According to LAK ΔSCF on r2SCAN geometries, a Hf atom (bonded to 5 O at 1.94 to 2.27 Å and 1 F at 2.20 Å; bonded to the added F; 3.0 Å into the monoclinic HfO2(010) from the electrode's outer plane) at F on O's site (2.0 Å into the monoclinic HfO2(010) from the electrode's outer plane) in a stack of metal-insulator-metal stack of monoclinic (010) HfO2 with (001) TiN electrodes and an additional oxygen dose of 3.7 × 10¹⁴ atoms/cm² (remark: atoms' shifts narrowly missed their lab check; one small model of the interface; a final state screened by an electron from the metal, up to 1 eV under the poorly screened one; the oxide's binding energies are probably too high) has a difference of the Hf 4f binding energy from that of gaseous HfF4 (the solid's counted from the Fermi level, and the gas's from the vacuum level) of -8.23 eV.
According to r2SCAN ΔSCF, a Hf atom (bonded to 6 O at 2.06 to 2.33 Å and 1 N at 2.23 Å; 2.4 Å into the amorphous HfO2 from the electrode's outer plane) in a stack of metal-insulator-metal stack (amorphous HfO2, TaN(001) electrodes, O excess of 4.8 atoms/nm²) (remark: atoms' shifts narrowly missed their lab check; one small model of the interface; the stack has a lower, rebuilt form; the oxide's binding energies are probably too high) has a difference of the Hf 4f binding energy from that of gaseous HfF4 (the solid's counted from the Fermi level, and the gas's from the vacuum level) of -8.59 eV.
At the PBEsol ΔSCF on r2SCAN geometries level, a Hf atom (bonded to 7 O at 2.07 to 2.37 Å; 5.5 Å into the amorphous HfO2 from the electrode's outer plane) in a stack of amorphous HfO2 between Pt(111) electrodes (remark: atoms' shifts narrowly missed their lab check; one small model of the interface; the stack has a lower, rebuilt form; the oxide's binding energies are probably too high) shows a difference of the Hf 4f binding energy from that of gaseous HfF4 (the solid's counted from the Fermi level, and the gas's from the vacuum level) of -9.04 eV.
According to PBEsol ΔSCF on HSE06 geometries, the mean line of the regular Hf atoms inside the amorphous HfO2 in a stack of a-HfO2-coated a-InGaZn4O7 (remark: one small model of the interface) has a difference of the Hf 4f binding energy from that of gaseous HfF4 (the solid's counted from the valence band maximum of amorphous InGaZn4O7, and the gas's from the vacuum level) of -10.49 eV.
At the r2SCAN ΔSCF on HSE06 geometries level, the mean line of the regular Hf atoms inside the monoclinic HfO2 in a stack of m-HfO2(001) on a-SiO2 (remark: one small model of the interface) shows a difference of the Hf 4f binding energy from that of gaseous HfF4 (the solid's counted from the valence band maximum of monoclinic HfO2, and the gas's from the vacuum level) of -10.85 eV.
According to LAK ΔSCF on r2SCAN geometries, a Hf atom (bonded to 6 O at 2.03 to 2.33 Å; 2.9 Å into the monoclinic HfO2(010) from the electrode's outer plane) in a stack of monoclinic HfO2(010) between Mo(110) electrodes (remark: atoms' shifts narrowly missed their lab check; one small model of the interface; a final state screened by an electron from the metal, up to 1 eV under the poorly screened one; the oxide's binding energies are probably too high) has a difference of the Hf 4f binding energy from that of gaseous HfF4 (the solid's counted from the Fermi level, and the gas's from the vacuum level) of -8.91 eV.
According to HSE06 ΔSCF, the mean line of the regular Hf atoms inside the amorphous HfO2 in a stack of a-HfO2-coated a-InGaZnO4 (remark: one small model of the interface) has a difference of the Hf 4f binding energy from that of gaseous HfF4 (the solid's counted from the valence band maximum of amorphous InGaZnO4, and the gas's from the vacuum level) of -11.81 eV.
At the LAK ΔSCF on r2SCAN geometries level, a Hf atom (bonded to 6 O at 2.01 to 2.23 Å; 3.1 Å into the amorphous HfO2 from the electrode's outer plane) in a stack of amorphous HfO2 between Ru(0001) electrodes (remark: atoms' shifts narrowly missed their lab check; one small model of the interface; the stack has a lower, rebuilt form; the oxide's binding energies are probably too high) shows a difference of the Hf 4f binding energy from that of gaseous HfF4 (the solid's counted from the Fermi level, and the gas's from the vacuum level) of -8.90 eV.